DFT results

TiGe<sub>2</sub>O<sub>6</sub> (C222, no. 21)
functional: vdW-DF-cx
formation energy: -2.14 eV per atom

GaAl5N6 (P31m), (10-10) surface, 9.4 Å film
functional: PBEsol
mean NN distance: 1.849 Å
z<sub>max</sub> − z<sub>min</sub> of the slab's atomic positions: 7.919 Å
smallest interatomic separation: 1.789 Å

ordered Ge<sub>0.75</sub>Si<sub>0.25</sub> (P3m1, no. 156), point defect B<sub>Si</sub> (site 1 of 2), 1 in 8
functional: PBEsol
computed ε(lowest unoccupied) − ε(highest occupied): 0.000 eV

B20 nickel monosilicide, (001) facet, 8.9 Å film
functional: PBE
N(E) within ~0.2 eV of E<sub>F</sub>: 0.318 states/eV per atom